Simulation summary

Within DFT-HSE06, neutral H in an interstitial position (H_i) in YSc2S3 (space group P-3m1, no. 164) (24-atom host supercell, chemical potentials taken from the elemental phases) (remark: doubtful: it includes the strain energy of another functional's geometry) is found to have a ΔEf of 0.23 eV.
Neutral B on the Ni site (B_Ni) in Cr2NiB2 (space group P4/mbm, no. 127) (40-atom host supercell, chemical potentials taken from the elemental phases) was studied in DFT-HSE06 (remark: doubtful: it includes the strain energy of another functional's geometry), where its ΔEf equals 0.97 eV.
Within optB88-vdW, neutral Al on the In site (Al_In) (next to 2 N and 2 P) in In2Al2N3P (space group Pm, no. 6) (-2.4% biaxial epitaxial strain on (001) (ordered-phase indexing), 32-atom simulation cell, elemental phases as reference) (remark: doubtful: it includes the strain energy of another functional's geometry) is found to have a ΔEf of -3.81 eV.
A neutral Se vacancy (site 1 of 4) in Mg2PbSnSe4 (space group Pmm2) (32-atom cell, from the pure elements) was studied in DFT-PBEsol, where its ΔEf equals 2.79 eV.
Within DFT-PBEsol, a neutral native Sn interstitial (Sn_i) in Ca2Ir2InSn3 (space group Cm, no. 8) (32-atom host supercell, chemical potentials taken from the elemental phases) is found to have a ΔEf of 2.69 eV.
A neutral Nb-site vacancy (V_Nb) in Nb6PtAl (space group Pm-3, no. 200) (32-atom host supercell, chemical potentials taken from the elemental phases) was studied in r2SCAN+SOC (remark: doubtful: it includes the strain energy of another functional's geometry), where its ΔEf equals 2.35 eV.
A neutral Cl-site vacancy (V_Cl) (site 4 of 5) in Li4CuCl5 (space group R3m, no. 160) (40-atom host supercell, chemical potentials taken from the elemental phases) was studied in DFT (LDA) (remark: doubtful: it includes the strain energy of another functional's geometry), where its ΔEf equals 5.01 eV.
Neutral Pd on the Zr site (Pd_Zr) in ZrPd2 (space group I4/mmm, no. 139) (palladium-rich, 27 atoms/cell) was studied in DFT-r2SCAN (remark: doubtful: it includes the strain energy of another functional's geometry), where its ΔEf equals -1.03 eV.
Within HSE06+D3(BJ), a neutral S-site vacancy (v_S) (site 6 of 8) in V2WMoS8 (space group P3m1, no. 156) (36-atom host supercell, chemical potentials taken from the elemental phases) (remark: doubtful: it includes the strain energy of another functional's geometry) is found to have a ΔEf of 4.01 eV.
Within r2SCAN+D3(BJ), neutral Ta on the Hf site (Ta_Hf) (site 1 of 2) in Hf3TaSe8 (space group P-3m1, no. 164) (36-atom host supercell, chemical potentials taken from the elemental phases) is found to have a ΔEf of 2.22 eV.
Within DFT-r2SCAN, neutral Al on the Fe site (Al_Fe) in NbMnFeAl (space group F-43m, no. 216) (32-atom host supercell, chemical potentials taken from the elemental phases) (remark: doubtful) is found to have a ΔEf of 0.07 eV.
A neutral native Mo interstitial (Mo_i) in Mo2Ge3 (space group C2/m, no. 12) (molybdenum-rich, 30 atoms/cell) was studied in MACE-MPA-0 (machine-learned potential), where its ΔEf equals 0.77 eV.
Neutral As on the Al site (As_Al) (site 1 of 2) in Ga3Al4As7 (space group Imm2, no. 44) (28-atom host supercell, chemical potentials taken from the elemental phases) was studied in PET-OMat-S (machine-learned potential), where its ΔEf equals 2.11 eV.
Within r2SCAN+SOC, neutral La on the Y site (La_Y) (site 1 of 2) in La12Y3In (space group P4/mmm, no. 123) (32-atom host supercell, chemical potentials taken from the elemental phases) (remark: doubtful: it includes the strain energy of another functional's geometry) is found to have a ΔEf of -0.05 eV.
Neutral Ge on the Si site (Ge_Si) (site 3 of 6) in Si8CGe7 (space group Cm, no. 8) (32-atom host supercell, chemical potentials taken from the elemental phases) was studied in SCAN (remark: doubtful: it includes the strain energy of another functional's geometry), where its ΔEf equals 0.09 eV.
Within SevenNet-l3i5 (machine-learned potential), a neutral O-site vacancy (V_O) in double perovskite MgLa2GeO6 (30-atom host supercell, chemical potentials taken from the elemental phases) is found to have a ΔEf of 5.10 eV.